Calculated properties

According to r2SCAN, Ca4CdCuO6 (space group C2/m) (remark: doubtful) has a hole eff. mass (directional harmonic avg.) of 1.785 m₀.
At the PBEsol level, Ga5AlN4As2 (space group P3m1) shows a formation enthalpy of -0.29 eV per atom.
According to rVV10, Cd4ZnHgSe6 (space group P1) (remark: doubtful: it includes the strain energy of another functional's geometry) has an excess enthalpy over a mechanical mixture of Cc Cd2HgSe3 and Cc Cd2ZnSe3 of 3.534 meV/atom.
At the PBEsol level, BiGaF6 (space group R-3) (lattice parameters set to BiInF6 values) (remark: without LO-TO splitting) shows a highest-frequency Γ mode without LO–TO splitting of 571 cm-1.